Calculated properties

Formula  Symmetry  Case  Theory  Remark  Net spin on the atom (in its Voronoi cell) [electrons]
Si  -  Ru_i center, charge 0, spin 1, about Td symmetry, nucleus: Ru with 10 Si at 2.43 to 2.74 Å, part of the defect and with the most spin  PBEsol on HSE06 geometries  -  0.707
4H-CSi  P63mc  Mn_Si center, 4H polytype, charge -2, spin 5/2, on the hexagonal site of Si, about C3v symmetry, nucleus: C with 4 Si at 1.87 to 1.91 Å, 4.79 Å from the atom with the most spin, mean of 3 alike  r2SCAN on HSE06 geometries  -  0.006
alpha-quartz SiO2  P3221  Cr on Si's site, charge +1, spin 1/2, about C2 symmetry, nucleus: Si with 4 O at 1.59 to 1.69 Å, 3.15 Å from the atom with the most spin, mean of 2 alike  PBEsol on HSE06 geometries  -  0.005
o-HfO2  Pca21  O_i center, charge -1, spin 1/2, about C1 symmetry, nucleus: Hf with 8 O at 2.06 to 2.49 Å, 2.1 Å from the atom with the most spin  r2SCAN on HSE06 geometries  this charge is never the stable one; the electron may be partly the host's own  -0.011